DFT results

With r2SCAN+rVV10, we obtain for Ac1 Cu1 O2 (R3̄m) a volume of 20 Å³/atom.